Computed values

With rev-vdW-DF2, we obtain for the band of the Si-Si stretch of SiH2 bonded to two Si (mixed with the motion of the slab's own bonds; the lower in wavenumber of 2 such; one mode per cell) at the reacting site after the step SiH2(g) → SiH2* (at the two atoms of one dimer (bare Si and bare Si)) on bare Si(001)-2×1 (in-plane cell area of 2.4 nm²) (remark: the product may have lower forms; less sure, as it couples to atoms that were held) a harmonic vibrational frequency of 412 1/cm.

Calculations on a loss peak (mostly the O-H stretch of hydrogen-bonded OH bonded to Si) in the infrared difference spectrum (after less before, reacting groups only, field normal to the surface, 20 cm-1 line width) of the step O-H* + SiMe2(NMe2)2 → O-SiMe(NMe2)2* + CH4 on a-SiO2 (4.1 OH/nm²) (in-plane cell area of 1.5 nm²) with r2SCAN+rVV10 (remark: such values missed their lab check in r2SCAN+rVV10; one small patch, and a learned potential made the glass; the product may have lower forms) yield a harmonic vibrational frequency of 3604 1/cm.